Simulation summary

Q: What does TASK give for missing O atom with N added, near the boundary of amorphous HfO$_{2}$ on amorphous In$_{2}$O$_{3}$ (1.3 Å into the amorphous In2O3 from interface 1) (remark: one site in one model; a metastable level in HSE06; the glass itself may hold the carrier; includes a wider rearrangement of the stack; the same calculation in HSE06 missed its lab check)?
A: The thermodynamic transition level ε(+2/+1) relative to the valence band maximum of amorphous In$_{2}$O$_{3}$ is 1.16 eV and the thermodynamic transition level ε(+1/0) relative to the valence band maximum of amorphous In$_{2}$O$_{3}$ is 1.48 eV.